First-principles data

TaW2CN2 (Amm2) | PBEsol | density of states within about 0.2 eV of the Fermi energy: 0.332 states/eV per atom | G_VRH: 235.5 GPa | VRH Young's modulus: 587.3 GPa | ħω_p (directional average): 4.273 eV | (ρλ)_avg over directions: 13.08 10⁻¹⁶ Ω m² | Poisson's ratio (Voigt–Reuss–Hill average): 0.247